First-principles data

| crystal | symmetry | case | method | size of cubic forces relative to harmonic forces in per cent for classical thermal motion | 4ph percentage of the scattering rate of heat-carrying modes | off-diagonal contribution to lattice thermal conductivity in percent |
|---|---|---|---|---|---|---|
| ZnAl4S7 | Pmn21 | at 300 K | r2SCAN+rVV10 | 17 | 15 | 7 |
| tetragonal HfZrGe₂O₈ | #119 | 300 K | r2SCAN | 13 | 4 | 4 |
| cubic MnCu₃ | #221 | 300 K | r2SCAN | 18 | 14 | 3 |
| hexagonal Nd₃MnAlS₇ | #173 | 300 K | r2SCAN | 18 | 5 | 12 |
| orthorhombic ZnScGaO₄ | #74 | 300 K | r2SCAN | 17 | 5 | 4 |
| orthorhombic barium orthogermanate | #62 | 600 K | r2SCAN | 25 | 14 | 36 |
| trigonal Y₂Bi₄S₉ | #165 | 300 K | r2SCAN+rVV10 | 20 | 10 | 22 |
| Sr6CaHf(BO3)6 | R-3 | at 300 K | r2SCAN | 14 | 13 | 32 |
| LaMg2VN4 | Pmn21 | at 300 K | r2SCAN | 15 | 4 | 4 |
| monoclinic Zr₂Se₃S₃ | #6 | 600 K | r2SCAN+rVV10 | 24 | 12 | 4 |
| rhombohedral RbTbSe₂ | #166 | 300 K | r2SCAN+rVV10 | 21 | 9 | 2 |
| LaPO4 | Cmcm | at 600 K | r2SCAN | 19 | 18 | 9 |